Simulation summary

1. LiScAs2O7 (C2), neutral H interstitial, 33-atom cell: HSE06 theoretical largest gap near E$_{F}$ 2.386 eV, theoretical gap between the highest occupied and lowest unoccupied levels 1.897 eV, total magnetization of the cell 1 μ_B, maximum local spin moment 0.160 μ_B
2. monoclinic La$_{2}$HfO$_{5}$ (C2/c, No. 15), neutral native hafnium interstitial (Hf$_{i}$), periodic cell with 48 atoms: HSE06 theoretical largest gap near E$_{F}$ 3.335 eV, theoretical gap between the highest occupied and lowest unoccupied levels 0.950 eV, total magnetization of the cell 2 μ_B